Computed values

When I on the Te site in AuSbTe2 [Cmmm, orthorhombic] (1 in 16) is calculated with SG4, the DOS within ~0.4 eV of EF is 0.475 states/eV per atom.
When Y on the Sr site in SrIrZn2 [R3m, rhombohedral] (1 in 8) is calculated with r2SCAN+SOC, the DOS within ~0.4 eV of EF is 0.465 states/eV per atom.